Calculated properties

Formula	Symmetry	Functional	Result
tetragonal HgZnBe2Te4	I-4	r²SCAN+rVV10	ρ_calc 6.25 g/cc; energy above the convex hull of competing phases 15 meV per atom; cohesion energy 2.92 eV atom⁻¹
orthorhombic LiSrIn4	Cmcm	r2SCAN	ρ_calc 6.01 g/cc; energy above the convex hull of competing phases 59 meV per atom; cohesion energy 2.56 eV atom⁻¹; density of states at the Fermi level 0.33 per eV per atom
cubic Nd3ThN4	Pm-3m	r²SCAN+rVV10	ρ_calc 8.81 g/cc; energy above the convex hull of competing phases 17 meV per atom; density of states at the Fermi level 0.18 per eV per atom
trigonal Zr3PdPt2Sn3	P3m1	r²SCAN+rVV10	ρ_calc 9.74 g/cc; energy above the convex hull of competing phases 0 meV per atom; cohesion energy 6.06 eV atom⁻¹